Simulation summary

We ran r2SCAN on S_Si at the (113) twin boundary in C54 TiSi2 (substituting on the most compressed Si site, one solute atom per 0.72 nm², with a the shortest axis and c the longest) (remark: not checked against measurements) and found that its E_seg relative to a substitutional site in bulk TiSi2 (negative if bound) is -0.32 eV. We ran LAK on r2SCAN geometries on an O atom (bonded to 1 Ga and 2 Zn at 1.88 to 1.99 Å) in Ga-Zn-O in the amorphous phase (Ga:Zn at. ratio 1:2) (quenched, defect-free, sample ID 2) (remark: such values missed their lab check; a learned potential made the glass) and found that its ¹⁷O QCC (C_Q) is 4.72 MHz. We ran r2SCAN-D4//ωB97X-D3(BJ) on gaseous ZrMe2⁻ (doublet, anion of: dimethylzirconium) and found that its relative electronic energy of the quartet state (doublet = 0) is 0.23 eV. We ran RPBE + a Boltzmann size-effect model on L12 Ir3V (orientation-averaged, single crystal, diffuse surface scattering (p = 0)) (remark: not checked against measurements; its bulk resistivity comes from a calculation that missed its lab check) and found that its line resistivity at 295 K (5 nm CD, aspect ratio 1) is 34.0 μΩ·cm, its line resistivity at 295 K (10 nm CD, aspect ratio 1) is 23.3 μΩ·cm, its line resistivity at 295 K (20 nm CD, aspect ratio 1) is 17.8 μΩ·cm and its line resistivity at 295 K (50 nm CD, aspect ratio 1) is 14.6 μΩ·cm. When an O atom (bonded to 1 In, 1 Ga and 1 Zn; 3.86 Å from the defect) at interstitial H (charge -1; as a hydroxyl; nearest metals Ga at 2.5 Å, In at 2.6 Å, In at 2.8 Å, In at 2.8 Å and In at 3.1 Å) in low-density non-crystalline InGaZnO4 (mass density 5.24 g/cm³) is calculated with HSE06 on r2SCAN geometries (remark: such values missed their lab check; a learned potential made the glass; metals trap two of the electrons, and in HSE06 such forms are almost never as stable as charge +1; the sign means little, as η is near 1), the ¹⁷O QCC (C_Q) is 5.15 MHz. When the elementary step Co(CH2CHCH)(CO)3* → Co(CO)3* + CH2CHCH* on CoAl(110) with mixed Al/Co termination is calculated with rev-vdW-DF2 (remark: this method puts whole depositions too far uphill; the program warned about an electronic state), the reaction energy for separately adsorbed reactants and products is -0.07 eV. When the gas-phase dissociative electron attachment e⁻ + Co(allyl)(CO) → Co(CO) + allyl⁻ is calculated with r2SCAN-D4//ωB97X-D3(BJ) (remark: not checked against measurements), the thermodynamic threshold (T = 0 K) is 2.36 eV. When the band of the Si-O stretch of OH bonded to Si (mixed with the motion of the slab's own bonds; one mode per cell) at the reacting site after the step O-H* + (O)2HfCl2* → (O)3HfCl* + HCl (earlier: HfCl4 binds at O-H and loses Cl as HCl, then the grafted group loses Cl as HCl to another O-H) on a-SiO2 terminated by OH at an areal density of 4.1 nm⁻² (slab model with a cell area of 1.5 nm²) is calculated with rev-vdW-DF2 (remark: not checked against measurements; one small patch, and a learned potential made the glass; the product may have lower forms), the integrated IR absorption intensity per cell, polarised along the surface normal is 19 km/mol. We ran CCSD(T)//PBE0-D3(BJ) on the gas-phase reaction SiH3F → SiH3 + F and found that its bond dissociation enthalpy (BDE) at 298 K is 626.1 kJ mol⁻¹. When Li on Ge's site in zinc-blende GeSi in F-43m is calculated with DD-RSH-CAM, the dNN(Li–Si) at q = +1 is 2.40 Å, the Li off-site displacement, q = +1 is 0.91 Å, the dNN(Li–Ge) at q = -1 is 2.52 Å, the Li off-site displacement, q = -1 is 2.24 Å, the dNN(Li–Ge) at q = -2 is 2.53 Å and the Li off-site displacement, q = -2 is 2.22 Å. We ran HISS on an O vacancy near the interface of SiO2-on-Si(001) (structure model 3) (within a-SiO2, 5.6 Å beyond interface 1, first shell of 2 Si) (remark: one site in one model; shallow levels aren't counted) and found that its stable charge state throughout the Si band gap is 0.00 e. When gaseous Hf(N(CH3)2)4 is calculated with ωB97X-D3(BJ), the molecular dipole moment is 0.01 D. When a C atom (bonded to 3 H and C; one of 6 alike) of gaseous tris(acetylacetonato)rhodium (Rh(acac)3) (free molecule) is calculated with r2SCAN on r2SCAN+rVV10 geometries, the net Bader charge of the carbon atom in the ground state is -0.01 e and the C Bader charge (core-hole state, incl. hole charge) is -1.13 e. We ran HSE06 on AlAu in P21/m (r2SCAN-relaxed structure, b < a < c) and found that its product of bulk resistivity and electron mean free path ρ0λ (constant λ, conductivity averaged over directions) is 13.7 ×10⁻¹⁶ Ω m². When the reaction Ru(MeCp)2(g) + 10/3 HCHO(g) → Ru(s) + 6 C2H2(g) + 10/3 CO(g) + 13/3 H2(g) is calculated with r2SCAN+rVV10//rev-vdW-DF2 (remark: this method missed its lab check, putting depositions too far uphill), the ΔE_elec of reaction is 16.55 eV, the ΔG_rxn (200 °C, each gas at 1 bar) is 8.52 eV, the ΔG_rxn (300 °C, each gas at 1 bar) is 7.12 eV and the ΔG_rxn (400 °C, each gas at 1 bar) is 5.71 eV. We ran transition-state theory on optB88-vdW//r2SCAN+rVV10 on the reaction MoOF3* + H2 → MoHF3(OH)* on amorphous TiO2 with 4.1 OH per nm², carrying the product of O-H* + MoOF4 → O-MoOF3* + HF (1.46 nm² cell, gas at 10 Pa) (remark: not checked against measurements; one patch of a glass that a learned potential made; the reference surface relaxed to a lower form; with estimated vibrations) and found that its log10(k/s⁻¹) from the adsorbed state at 250 °C is -6.0. We ran r2SCAN on AlN in P63mc (wurtzite structure, in shear on (10-11) along [-12-10], other stresses relaxed) and found that its d(Al–N) of the most stretched bond at shear strain γ = 0% is 1.887 Å, its d(Al–N) of the most stretched bond at shear strain γ = 1.4% is 1.891 Å, its d(Al–N) of the most stretched bond at shear strain γ = 3.5% is 1.897 Å, its d(Al–N) of the most stretched bond at shear strain γ = 7% is 1.907 Å, its d(Al–N) of the most stretched bond at shear strain γ = 10.5% is 1.918 Å and its d(Al–N) of the most stretched bond at shear strain γ = 14% is 1.930 Å. We ran optB88-vdW//r2SCAN+rVV10 on the reaction RuO4 → RuO4* (between the inhibitors) at a full inhibitor layer of benzotriazole (bound by benzotriazole → C6H4N3* + ½ H2; 4.7 per nm²), less one molecule per cell, on bare Cu(111) (1.48 nm² cell) (remark: not checked against measurements; the inhibitors move aside, over an unknown barrier; the top may be a constrained point on the way into the layer) and found that its saddle-point energy relative to the isolated reactants is -0.45 eV. We ran transition-state theory on optB88-vdW//r2SCAN+rVV10 on the reaction O-H* + HfCl4 → O-HfCl3* + HCl at a full inhibitor layer of (dimethylamino)trimethylsilane (bound by SiMe3(NMe2) + H* → SiC3H9* + C2H7N; 2.5 per nm²), less one molecule per cell, on a-HfO2 with an OH site density of 6.7 sites/nm² (at a gas pressure of 10 Pa, in a 1.19 nm² simulation cell) (remark: not checked against measurements; from a constrained structure, not a true saddle; one patch of a glass that a learned potential made; other bonds change too; the products lie above the transition state; with estimated vibrations) and found that its log10 of the net rate per site in s⁻¹ at 150 °C, ignoring competing reactions is -2.9, its log10 of the net rate per site in s⁻¹ at 250 °C, ignoring competing reactions is 0.2 and its log10 of the net rate per site in s⁻¹ at 350 °C, ignoring competing reactions is 2.3. We ran HSE06-D3(BJ)//r2SCAN+rVV10 with a CCSD(T) cluster correction on the etch step (*N)2(*NH)Si(OCH3) + H2O(g) → (*N)2Si(OCH3)(OH)···*NH2 (H2O adding across the Si-N back bond (to *NH)) on β-Si3N4(0001) with 6.0 NH2 and 6.0 NH per nm² (1.50 nm² cell) (remark: not checked against measurements) and found that its adsorption energy E_ads before reaction (negative = exothermic) is -0.45 eV and its E(product) − E(separated reactants) is 0.92 eV. We ran r2SCAN+rVV10//rev-vdW-DF2 on atomic Rh adsorbed on Rh(111) precovered with 9.9 AlCl per nm² (periodic surface cell of 1.01 square nanometres) (remark: the same calculation in rev-vdW-DF2 missed its lab check on clean surfaces; the slab's lower magnetic state isn't used) and found that its formation energy with solid elemental Rh as reference is 0.41 eV and its ΔE_ads relative to the clean surface (positive = weaker adsorption) is -1.21 eV. When the solute Si(CH2SiH3)2(OH)-CH2SiH3 in liquid H2O (unreacted, with the bond to be attacked shown as a dash) is calculated with ωB97M-V/SMD//B3LYP-D4, the Wiberg bond index of the Si–C bond to the leaving group is 0.80, the charge of the central Si in Knizia's intrinsic atomic orbital scheme is 1.58 e, the leaving-carbon IAO charge is -1.10 e, the highest occupied molecular orbital (HOMO) energy is -10.087 eV and the lowest unoccupied MO energy (orbital may be spatially diffuse) is 0.950 eV. We ran PBEsol + non-self-consistent spin-orbit coupling on rescaled r2SCAN geometries on a free-standing 0.94 nm thick (110) film of Nb in Im-3m (thickness 4 ML, temperature 300 K, current direction [001]) (remark: not checked against measurements) and found that its conductance per unit width in the ballistic limit (Fermi energy shifted by -0.2 eV) is 21.4 G₀/nm, its conductance per unit width in the ballistic limit (Fermi energy shifted by -0.1 eV) is 21.3 G₀/nm, its conductance per unit width in the ballistic limit (Fermi energy shifted by +0.1 eV) is 19.0 G₀/nm and its conductance per unit width in the ballistic limit (Fermi energy shifted by +0.2 eV) is 17.6 G₀/nm. We ran HSE06 on Sr(Si) in GeSi3 in P-4m2 (ordered alloy, 2g site coordinated by 2 Si and 2 Ge, mean distance 2.38 Å) (remark: this method missed its lab check) and found that its max. stable charge state q is 1 e.